Computed values

Task: estimate the r2SCAN meta-GGA result for vanadium mononitride in Fm-3m, no. 225 (fully relaxed (111)[11-2] shear deformation) (remark: in r2SCAN the structure is unstable, or nearly so, even before it's strained).
Answer: relative change in shear-plane spacing at 42% shear strain 13.2 %, relative change in shear-plane spacing at 45.5% shear strain 15.0 %, relative change in shear-plane spacing at 49% shear strain 16.9 %, relative change in shear-plane spacing at 52.5% shear strain 19.0 %, relative change in shear-plane spacing at 56% shear strain 21.5 % and relative change in shear-plane spacing at 59.5% shear strain 24.2 %

Task: estimate the r2SCAN meta-GGA result for potassium tantalum oxide in Pm-3m, no. 221 (cubic perovskite structure, relaxed shear deformation along [110] on (001)).
Answer: relative change in shear-plane spacing at 1.4% shear strain 0.0 % and relative change in shear-plane spacing at 3.5% shear strain 0.0 %

Task: estimate the r2SCAN meta-GGA result for indium(III) arsenide in F-43m, no. 216 (shear plane (111), shear direction [11-2], constant isotropic confining pressure 4 GPa, all other stresses relaxed, stress and strain zeroed after pressurization).
Answer: relative change in shear-plane spacing at 1.4% shear strain 0.0 %, relative change in shear-plane spacing at 3.5% shear strain 0.0 %, relative change in shear-plane spacing at 7% shear strain 0.0 %, relative change in shear-plane spacing at 10.5% shear strain 0.0 %, relative change in shear-plane spacing at 14% shear strain -0.1 % and relative change in shear-plane spacing at 17.5% shear strain -0.3 %

Q: What does r2SCAN meta-GGA give for barium titanium oxide in P4mm, no. 99 (tetragonal perovskite, sheared along [101] on the (010) plane, otherwise stress-free) (remark: in r2SCAN the structure is unstable, or nearly so, even before it's strained; the structure may change to another form before the highest stress; past the peak, where the crystal may have given way)?
A: The relative change in shear-plane spacing at 36.8% shear strain is 43.7 %.

Task: estimate the r2SCAN meta-GGA result for cadmium(II) telluride in F-43m, no. 216 (fully relaxed (110)[1-10] shear deformation) (remark: past the first instability in r2SCAN).
Answer: relative change in shear-plane spacing at 49% shear strain -11.4 %, relative change in shear-plane spacing at 52.5% shear strain -12.0 %, relative change in shear-plane spacing at 56% shear strain -12.4 %, relative change in shear-plane spacing at 59.5% shear strain -12.5 %, relative change in shear-plane spacing at 61.3% shear strain -12.3 % and relative change in shear-plane spacing at 63% shear strain -12.0 %

Q: What does DFT (PBEsol) give for cobalt metal in P6_3/mmc, no. 194 (shear plane (0001), shear direction [1-100], constant isotropic confining pressure 4 GPa, all other stresses relaxed, stress and strain zeroed after pressurization)?
A: The relative change in shear-plane spacing at 14% shear strain is 0.6 %.

Task: estimate the r2SCAN meta-GGA result for copper dialuminide in I4/mcm, no. 140 (C16 phase, pure shear stress on the (110) plane in the [1-11] direction).
Answer: relative change in shear-plane spacing at 1.4% shear strain 0.0 %, relative change in shear-plane spacing at 3.5% shear strain 0.1 %, relative change in shear-plane spacing at 7% shear strain 0.5 %, relative change in shear-plane spacing at 10.5% shear strain 0.9 %, relative change in shear-plane spacing at 14% shear strain 0.7 % and relative change in shear-plane spacing at 17.5% shear strain 0.6 %

Task: estimate the r2SCAN meta-GGA result for TiAl3 in I4/mmm (D022 structure, in shear on (010) along [100], other stresses relaxed).
Answer: relative change in shear-plane spacing at 21% shear strain 6.9 %, relative change in shear-plane spacing at 24.5% shear strain 8.9 % and relative change in shear-plane spacing at 28% shear strain 11.2 %

Task: estimate the r2SCAN meta-GGA result for carborundum in F-43m, no. 216 (under equibiaxial tensile strain in the (100) plane, relaxed along the normal).
Answer: perpendicular strain ε⊥ at an in-plane biaxial strain of 12% -8.6 %, perpendicular strain ε⊥ at an in-plane biaxial strain of 14% -10.0 %, perpendicular strain ε⊥ at an in-plane biaxial strain of 16% -11.3 %, perpendicular strain ε⊥ at an in-plane biaxial strain of 18% -12.6 %, perpendicular strain ε⊥ at an in-plane biaxial strain of 20% -14.2 % and perpendicular strain ε⊥ at an in-plane biaxial strain of 22% -16.2 %

Q: What does r2SCAN meta-GGA give for Al3Sc in Pm-3m (L12 structure, in shear on (110) along [001], other stresses relaxed)?
A: The relative change in shear-plane spacing at 1.4% shear strain is 0.0 %, the relative change in shear-plane spacing at 3.5% shear strain is 0.1 %, the relative change in shear-plane spacing at 7% shear strain is 0.2 %, the relative change in shear-plane spacing at 10.5% shear strain is 0.4 %, the relative change in shear-plane spacing at 14% shear strain is 0.9 % and the relative change in shear-plane spacing at 17.5% shear strain is 1.5 %.

Q: What does r2SCAN meta-GGA give for vanadium disilicide in P6_222, no. 180 (C40 phase, pure shear stress on the (0001) plane in the [-12-10] direction)?
A: The relative change in shear-plane spacing at 1.4% shear strain is 0.0 %, the relative change in shear-plane spacing at 3.5% shear strain is 0.1 %, the relative change in shear-plane spacing at 7% shear strain is 0.2 %, the relative change in shear-plane spacing at 10.5% shear strain is 0.5 %, the relative change in shear-plane spacing at 14% shear strain is 0.8 % and the relative change in shear-plane spacing at 17.5% shear strain is 1.4 %.

Q: What does r2SCAN meta-GGA give for LiTaO3 in R3c (LiNbO3-type structure, in biaxial tension in (0001), equal strains in the plane, free along its normal) (remark: the structure may change to another form before the highest stress; past the first instability in r2SCAN)?
A: The perpendicular strain ε⊥ at an in-plane biaxial strain of 10.5% is -2.8 %, the perpendicular strain ε⊥ at an in-plane biaxial strain of 11% is -2.6 %, the perpendicular strain ε⊥ at an in-plane biaxial strain of 11.5% is -2.4 %, the perpendicular strain ε⊥ at an in-plane biaxial strain of 12% is -2.3 %, the perpendicular strain ε⊥ at an in-plane biaxial strain of 12.2% is -2.5 % and the perpendicular strain ε⊥ at an in-plane biaxial strain of 12.5% is -2.7 %.